Calculated properties

According to LAK on r²SCAN geometries, a Ga atom (bonded to 4 O at 1.82 to 1.89 Å) in amorphous oxide with a metal composition of In:Ga:Zn = 2:1:1 (defect-free quenched configuration #4) (remark: such values missed their lab check; a learned potential made the glass) has a NQCC C_Q for Ga-71 of 8.6 MHz.
At the ωB97M-V//ωB97X-D3(BJ) level, the gas-phase ion-pair formation e⁻ + CoCp(N2) → Co(N2)⁺ + Cp⁻ + e⁻ (remark: not checked against measurements) shows a thermodynamic energy threshold E$_{thr}$ at 0 K of 8.39 eV.
According to PBEsol, the open ledge with line direction [11$\bar{2}$] on the (111)-oriented surface of NiSi$_{2}$ (fluorite structure, unreconstructed, Si-Ni-Si trilayer-terminated terraces, single-layer step, vicinal (021) surface, terrace width 3.8 Å, most stable edge termination in PBEsol at mid-range chemical potentials, lowest-coordinated atom 6-fold Si, 1 excess Si per period relative to bulk and terraces, averaged over the 6-fold coordinated Si atoms (cutoff 2.80 Å)) has an outward displacement from the bulk position normal to the vicinal surface of -0.09 Å and a mean bond strain with respect to the bulk crystal of -0.8 %.
At the HSE06 on r²SCAN geometries level, a Ga atom (bonded to 4 O; 3.61 Å from the defect) at an O vacancy holding one H (charge -1; as H on metal; the missing O was bonded to 2 Ga and 2 Zn; nearest metals Ga at 1.4 Å, Ga at 1.7 Å, Ga at 2.1 Å, Ga at 3.0 Å and Ga at 3.6 Å) in amorphous Ga-Zn-O with Ga:Zn = 5:1 (remark: such values missed their lab check; a learned potential made the glass; metals trap two of the electrons, and in HSE06 such forms are almost never as stable as charge +1; the sign means little, as η is near 1) shows a NQCC C_Q for Ga-71 of -7.5 MHz.